Q: What does DFT (r2SCAN) give for titanium-site rhenium in tetragonal strontium titanium oxide (net charge +3 e) (remark: such values missed their lab check, which had only other elements)?
A: The initial-state Sr 3d BE shift vs. the perfect crystal (avg. of 8 atoms, 3.5 Å from defect center) is 0.04 eV, the Ti 2p initial-state CLS (binding-energy scale, perfect-crystal reference) of one atom at a distance of 4.0 Å from the defect centre is -0.01 eV and the Ti 2p initial-state CLS (binding-energy scale, perfect-crystal reference) of one atom at a distance of 5.5 Å from the defect centre is 0.07 eV.